First-principles data

Task: estimate the G₀W₀@r2SCAN result for LiZnBO3 (C2/c).
Answer: minimum direct G0W0 band gap (r2SCAN starting point) 7.12 eV and minimum direct gap minus fundamental gap from G0W0 on top of r2SCAN 0.25 eV

Task: estimate the HSE06 result for CsKTe3 (Imm2).
Answer: calculated bandgap 1.30 eV

Q: What does r2SCAN+rVV10 give for Rb2ZrBr6 (Fm-3m)?
A: The ΔHf is -1.86 eV/atom.

Q: What does r2SCAN, from the optical spectrum give for LiGe2 (Cmcm)?
A: The conduction-electron plasma energy is 6.17 eV.

Task: estimate the PBEsol with the coupling to phonons result for CsCl-type YAl.
Answer: Sommerfeld coefficient 1.92 mJ/(mol K²)

Task: estimate the r2SCAN result for Y3Au3Sb4 (I-43d).
Answer: mean linear thermal expansion coefficient at 300 K within the full quasi-harmonic approximation (r2SCAN) 14.5 10⁻⁶/K and magnitude of negative relative to positive mode contributions to the thermal expansion coefficient at 300 K (r2SCAN) 0.0 %

Q: What does r2SCAN give for InGaSe3 (P61)?
A: The magnetic moment is 0.00 μ_B/atom.

Task: estimate the HSE06 result for Mg2BeP2 (P3m1).
Answer: calculated min. direct gap 2.68 eV

Task: estimate the r2SCAN result for Mn2Fe2N (P4/mmm).
Answer: ΔHf -0.18 eV/atom

Task: estimate the r2SCAN result for BaCu2S2 (P-3m1).
Answer: magnetic moment 0.00 μ_B/atom

Q: What does HSE06 give for ZnGeS2 (Pnma)?
A: The calculated bandgap is 2.10 eV.

Task: estimate the r2SCAN+rVV10 result for PdZrSe2S2 (R-3m) (spin-restricted).
Answer: V/N 22.8 Å^3/atom

Q: What does r2SCAN give for stibiocolumbite (NbSbO4)?
A: The bulk modulus B0 is 72 GPa.

Q: What does PET-OMat give for HfTi2C (Cmmm)?
A: The temperature derivative of pressure at constant volume and 300 K from a machine-learned interatomic potential is -0.65 MPa/K.

Q: What does r2SCAN+rVV10 give for Sr3Hg6Cd5Te2 (R-3m)?
A: The ΔHf is -0.60 eV/atom.

Q: What does LDA give for K12Ti2SiS12 (P-421c)?
A: The calculated bandgap is 2.47 eV.

Q: What does vdW-DF3-opt2 give for InOCl (Pmmn)?
A: The theoretical density is 4.70 g/cm³ and the formation energy ΔEcp relative to the most competing phases is -4 meV atom⁻¹.
In experiments on it, the density is 4.64 g/cm³.

Q: What does r2SCAN, for the best-conducting or the mean polarisation give for LiLaSn2 (Cmcm) (remark: above a zero of ε1 at 2.09 eV that is too damped to count)?
A: The Epl of the lowest plasmon mode (best-conducting or average polarization) is 12.89 eV.

Task: estimate the r2SCAN+rVV10 result for ordered CoSeI0.5Cl0.5 (Pmm2) (remark: the magnetic order is undecided).
Answer: maximum atomic magnetic moment μ_max 0.19 μ_B, volume magnetization μ0M 0.01 T, absolute value of the spin polarization at EF 39 % and FM stabilisation energy against the most favourable competing order 0.0 meV per magnetic atom

Task: estimate the r2SCAN result for HfZrPdN (Cmcm).
Answer: root-mean-square band velocity at EF 3.78 10⁵ m/s and maximum-to-minimum plasma frequency ratio 1.29

Task: estimate the PBEsol result for VSe2 (P-3m1).
Answer: ΔHf -0.73 eV/atom

Task: estimate the r2SCAN result for NaLuHg2O4 (P2/m).
Answer: ΔHf -1.75 eV/atom

Task: estimate the r2SCAN+rVV10 result for Cs2CrSnCl6 (P4/mmm).
Answer: theoretical density 3.70 g/cm³, cohesive energy 3.44 eV/atom and DOS at the Fermi level 0.166 per eV per atom

Task: estimate the PBE result for SrZn3 (P63/mmc).
Answer: theoretical density 5.03 g/cm³, formation energy ΔEcp relative to the most competing phases 51 meV atom⁻¹, cohesive energy 1.42 eV/atom and DOS at the Fermi level 0.51 per eV per atom